Calculated properties

formula & space group & system & method & remark & result \\
\hline
titanium selenide (TiSe2) & - & zirconium-for-titanium substitution in a sheet, site fraction 1/12 & MACE-MPA-0 (machine-learned potential) & - & substitutional energy -0.5 eV \\
indium gallium zinc oxide (InGaZnO4) & R3m & (11-20) slab, 6.7-Å-thick slab & GGA-PBE & - & average nearest-neighbor distance 1.961 Å; film thickness (nucleus to nucleus) 5.296 Å; minimum atomic pair distance r_min 1.867 Å \\
In2B2N2AsP & Pm & - & GGA-PBEsol & - & E_mix (ref. InBNP and InBNAs, both P3m1) -0.175 meV per atom \\
hafnium titanium chromium nitride (Hf5TiCr2N8) & I4/mmm & - & vdW-DF2 & doubtful: it includes the strain energy of another functional's geometry & ΔEf -1.5 eV per atom \\
Al4B4N4AsP3 & P-6m2 & - & mBJ & - & hole conductivity effective mass (directional harmonic mean) 0.242 mₑ \\
thallium tantalum niobium selenide (Tl6TaNbSe8) & P-43m & - & GGA-PBE & - & cell volume per atom 33 Å3/atom \\
Ge & - & (001) slab, 18.7 Å film with H-terminated surfaces & HSE & - & calculated minimum direct band gap 1.166 eV \\
intermetallic LaY & P-6m2 & (11-20) slab, 7.2-Å-thick slab & GGA-PBEsol & - & average nearest-neighbor distance 3.466 Å; film thickness (nucleus to nucleus) 5.561 Å; minimum atomic pair distance r_min 3.447 Å \\